[DFT-PBEsol] Cu [Fm-3m], adsorbed atomic S on the (111) surface, unreconstructed, with the B step (close-packed, with a triangular microfacet), on the vicinal (332) surface with terraces 11.7 Å wide, one S per 7.6 Å of step, with S at the step, in an fcc hollow, bonded to 2 Cu of the step's edge and 1 Cu of the terrace (remark: not checked against measurements; on a coarse k-mesh; may be a saddle): energy above the most favorable binding site at the step = 0.17 eV